amorphous In-Ga-Zn oxide (In:Ga:Zn = 3:2:1), O atom (bonded to 2 In and 1 Ga; 3.00 Å from the defect) at an O vacancy (charge +2; the missing O was bonded to 4 In; nearest metals In at 2.3 Å, In at 2.5 Å, In at 2.6 Å, In at 2.9 Å and In at 3.2 Å) by HSE06 on r2SCAN geometries (remark: such values missed their lab check; a learned potential made the glass) => C_Q(¹⁷O) 4.61 MHz
the reaction Cu(hfac)2* → Cu(hfac)* + hfac* on Al/Cu-terminated θ-CuAl2(101), hfac: hexafluoroacetylacetonate by harmonic transition-state theory on optB88-vdW//rev-vdW-DF2 (remark: the same calculation in rev-vdW-DF2 missed its lab check on barriers; a bond is so stretched that an adsorbate may be little more than its pieces; the program warned about an electronic state; it probably has a faster way to split; no saddle was found on the path; further bonds break past the saddle) => log₁₀ of the forward rate constant k_f (s⁻¹) at 200 °C 13.0, log₁₀ of the forward rate constant k_f (s⁻¹) at 300 °C 13.1, log₁₀ of the forward rate constant k_f (s⁻¹) at 400 °C 13.1
Fe on In's site near the interface of amorphous HfO2 on amorphous In2O3, 3.0 Å into the amorphous In2O3 from interface 1 by HISS (remark: one site in one model; one charge is only metastable; the glass itself may hold the carrier; includes a wider rearrangement of the stack; involves a charge at which the stack's own anions bond to each other) => E(+4/+3) − E_V, with E_V of amorphous In2O3 -0.46 eV
clean Cu(111), C atom (in C4FeO4; bonded to O and Fe; one of 2 alike) of reacted Fe(CO)5 (split into C4FeO4 (on Cu) and CO (on Cu)), coverage = 1.14/nm2 by PBEsol ΔSCF on r2SCAN+rVV10 geometries (remark: not checked against measurements; other products may be lower) => core-level C 1s binding-energy shift (relative to C bonded to O and Fe in gaseous Fe(CO)5, a mean over 5 such atoms, after adding the adsorbate-free surface's work function) -2.97 eV
clean Ag(111), ordered monolayer of the alkyne C6H10 (R-C≡CH → RCC* + ½ H2, R = butyl) by BEEF-vdW on rev-vdW-DF2 geometries (remark: this kind of calculation missed its lab check) => SAM packing density with the lowest energy per adsorbate (3.97 vs 4.63 vs 5.56) 5.56 molecules/nm²
amorphous GaZnO_x (Ga/Zn = 5/1), Ga atom (bonded to 4 O; 3.84 Å from the defect) at interstitial H (charge -1; as H on metal; nearest metals Ga at 1.6 Å, Ga at 2.3 Å, Ga at 2.8 Å, Ga at 2.9 Å and Zn at 3.0 Å) by r²SCAN (remark: such values missed their lab check; a learned potential made the glass; usually not the lowest form at this charge) => C_Q (e²qQ/h) of ⁷¹Ga 16.0 MHz, electric-field-gradient (EFG) asymmetry η 0.46
zircon-type ZrSiO4, yttrium atom occupying a zirconium lattice site (Y(Zr)), spin-polarized, total moment 2 μB at charge state +1 and 1 μB at charge state 0 by HISS (remark: from an extrapolated curve; such values missed their lab check) => reorganization energy in charge state +1, from the optimized geometry of charge state 0 1.22 eV, Huang–Rhys factor in charge state +1, starting from the geometry of charge state 0 28
clean GaN(10-10), strained by −1.5% in its plane, reaction NH3(g) → NH2* + H* (dissociative adsorption; NH2 goes to the Ga atom and H to the N atom) at two bonded surface atoms (bare Ga and bare N), 1.28 nm² cell by r2SCAN+rVV10 => Bader charge of the reacting Ga atom at the transition state 1.69 e, Bader charge of the reacting H atom at the transition state 0.50 e
bare WC(0001), ending in W, ordered monolayer of the carboxylic acid C19H38O2 (R-COOH → RCOO* + ½ H2, R = octadecyl), 5.47 molecules/nm², 2 per cell by r2SCAN+rVV10 on rev-vdW-DF2 geometries (remark: not checked against measurements) => work function Φ of the uncoated substrate 5.15 eV
interstitial In near the interface of amorphous HfO2 on amorphous In3GaZn2O8, 5.3 Å into the amorphous HfO2 from interface 1, bonded to 6 O at charge +3, bonded to 1 Hf + 4 O at charge +1 by HSE06 (remark: one site in one model; the defect moves or rebonds away from this site) => M_tot (spin) for charge state +1 0.00 Bohr magnetons, nearest-neighbor distance of the In atom, to O, charge state +1 2.136 Å, IAO charge on the indium atom (q = +1) 0.43 e
cleavage of the Si–O bond by HF in water for the SiF3-OSiH3 cluster model of SiO2, 1 further explicit water, etchant at 1 mol/L, associative path by ωB97M-V/SMD//B3LYP-D4 (remark: this method missed its lab check) => overall free-energy barrier ΔG‡ (25 °C, largest climb from the reactants or any earlier minimum) 58.4 kJ mol⁻¹, log10 of the Eyring rate constant per bond (s⁻¹) at 25 °C and 1 M etchant 2.6, log_10 of the second-order transition-state theory rate constant per bond in M⁻¹ s⁻¹ (25 °C, dilute limit) 2.6
pristine InAs(110) surface, reaction WF6 → WF5* + F* (dissociative adsorption), surface supercell of 1.57 nm² by r2SCAN+rVV10 => R(W-As) in the transition-state geometry, new bond 2.56 Å, R(F-In) in the transition-state geometry, new bond 2.02 Å, R(W-F) in the transition-state geometry, bond broken 3.08 Å, lower bound on the imaginary vibrational wavenumber of the transition state 86 1/cm
a single Cl adatom on Ru(10-10) by r2SCAN+rVV10 (remark: this method missed its lab check on barriers; the slab's magnetism may be an artefact) => E_a for hopping along the fast-diffusion direction 0.394 eV
clean Pt(111), adsorbed product of the step Co(C5H5)(CO)* → Co(C5H5)* + CO* (earlier: CoCp(CO)2 dissociates at its bond to CO), coverage = 0.94/nm2 by r2SCAN on r2SCAN+rVV10 geometries (remark: the program warned about the relaxation's electronic state; the product may have lower forms) => work function of the adsorbate-covered surface 5.12 eV
MgO (Fm-3m, cubic), cadmium atom occupying a magnesium lattice site (Cd(Mg)), charge +1, spin 1/2, about D2h symmetry, nucleus: Mg with 6 O at 2.06 to 2.15 Å, 2.15 Å from the atom with the most spin, mean of 4 alike by DD-PBE0 on HSE06 geometries => ²⁵Mg nuclear quadrupole coupling constant 1.61 MHz, atomic spin population (Voronoi partitioning) -0.004 electrons
homogeneous gas-phase protolytic reaction between SiH2I2 and HN(CH3)2 producing SiHI2N(CH3)2 and H2 by ωB97X-D3(BJ) => S(TS) − S(separated reactants) at 298 K and 1 bar on the singlet spin surface -171.5 J/(mol K), zero-point energy of the singlet transition state relative to the separated reactants -7.1 kJ mol⁻¹
wurtzite AlN, beryllium-vacancy pair (Be(Al)–v(N)), charge +1, spin 1/2, about Cs symmetry, nucleus: Al with 4 N at 1.88 to 1.91 Å, 3.0 Å from the atom with the most spin, mean of 2 alike by HSE06 (remark: the sign means little, as η is near 1) => ²⁷Al quadrupolar coupling constant -2.72 MHz, EFG asymmetry (V_xx − V_yy)/V_zz 0.91
the gas-phase ligand exchange TiH2Br2 + BH3 → TiH3Br + BH2Br by ωB97X-D3(BJ) => molar reaction entropy Δ_rS at T = 298 K and p = 1 bar 10.5 J/(mol K), change in zero-point energy on reaction -3.0 kJ mol⁻¹
β-Si3N4 (P63/m), Ge on Si's site next to Ge on Si's site, charge -1, spin 1/2, about C1 symmetry, nucleus: N with 2 Si at 1.66 to 1.69 Å and 1 Ge at 1.93 Å, 1.93 Å from the atom with the most spin by HSE06 (remark: this charge is never the stable one) => isotropic hyperfine parameter A_iso of ¹⁴N 89.7 MHz, axial part b of the ¹⁴N hyperfine interaction (A∥ = a_iso + 2b) 7.28 MHz, quadrupolar coupling constant C_Q for nitrogen-14 -1.86 MHz, EFG asymmetry (V_xx − V_yy)/V_zz 0.25, atomic spin population (Voronoi partitioning) 0.168 electrons, s contribution to the site's PAW-sphere spin magnetisation 0.029 electrons
(2×1)-reconstructed Ge(100) surface with each dimer atom capped by a single H, etch step (*Ge)2(*GeH)Ge• + SF4(g) → (*Ge)2(*GeH)GeF + SF3(g) (the dangling bond taking F from SF4), in-plane cell area of 1.28 nm² by r2SCAN+rVV10 (remark: a structure isn't fully relaxed) => zero-point contribution to ΔE_rxn from separated reactants to separated products -0.06 eV
the reaction H2* + F* → HF* + H* on Al/Ru-terminated RuAl(110) by r2SCAN+rVV10//rev-vdW-DF2 (remark: the same calculation in rev-vdW-DF2 missed its lab check; DFT didn't follow the whole path; the saddle is mainly another motion than the bond's breaking; the slab's lower magnetic state isn't used) => E_act vs. separately adsorbed reactants 1.13 eV
bilayer of a-HfO2 on top of a-InGaZn4O7, O atom (bonded to 1 O at 1.44 Å and 2 Hf at 2.23 to 2.25 Å; 2.8 Å from the defect's centre; 1.2 Å into the amorphous HfO2 from the interface) at In on Hf's site (charge +1; 0.6 Å into the amorphous HfO2 from the interface) in a stack by HSE06 (remark: one small model of the interface; includes a wider rearrangement of the stack) => IAO partial charge on O in the ground state -0.44 e
pristine (110) facet of rutile-type TiO2, O atom (in C5HF6O2; bonded to C, and to Ti of the surface; one of 2 alike) of reacted hexafluoroacetylacetone (enol) (split into C5HF6O2 (on Ti) and H (on O)), coverage = 0.87/nm2 by r2SCAN ΔSCF on r2SCAN+rVV10 geometries (remark: its lab check passed, but had no case like this; other products may be lower) => O 1s binding energy (referenced to the vacuum level of the adsorbate-free surface, calibrated to one measured line) 537.77 eV, O 1s binding energy shift relative to the substrate peak 1.71 eV, O 1s initial-state shift vs. the substrate line 0.69 eV, final-state term of ΔE_B(O 1s) relative to the substrate peak 1.02 eV
a rearranged form of hydroxylated tetragonal SrTiO3(001), SrO-ended, with OH that bridge two Sr and lattice OH, after adsorbing 5.0 HF per nm², 1.21 nm² cell by r2SCAN+rVV10 (remark: a rebuilt layer, which a real surface needn't reach) => mean Bader charge before modification of surface Sr bonded to 1 F of the added atoms 1.63 e, avg. Bader partial charge, surface Sr carrying 1 added F, after modification 1.66 e, mean d(Sr–O) of intact back bonds, pre-modification, surface Sr receiving 1 added F 2.601 Å, mean interatomic distance along intact Sr–O back bonds in the modified surface, for surface Sr binding 1 added F 2.666 Å